DFT results

compound & space group & case & measured & method & remark & conduction-band effective mass [m₀] \\
\hline
orthorhombic K₂SiAsP & Ima2, No. 46 & - & - & PBEsol+D3 & - & 0.70 \\
monoclinic C₅H₅ClIAs & P2₁/m, No. 11 & at p = 2 GPa & - & HSE06+D3(BJ) & doubtful & 1.38 \\
C9H5N & P-1 & +1.5% biaxial strain in the (001) plane, other dimensions held & - & HSE06+D3(BJ) & - & 2.05 \\
N-Nb₂O₅ & - & +1% biaxial strain parallel to (001) & unstrained Nb2O5 (phase not stated): electron mass = 3 m_e (density-of-states) & r2SCAN & - & 0.73 \\